Calculated properties

ZrTiVN3 in #156 was studied in OFR2, where its mean density of states in a window of roughly ±0.4 eV centred on EF equals 0.561 states/eV per atom.
Within DFT-HSE06, Fe substituting for Ru (site 1 of 2) in Ba4LaRu3O12 in C2/m (1 in 6) is found to have a mean density of states in a window of roughly ±0.4 eV centred on EF of 0.015 states/eV per atom, a total spin moment ms of the cell of 12 μ_B and a largest local spin magnetic moment μ_spin of 1.779 μ_B.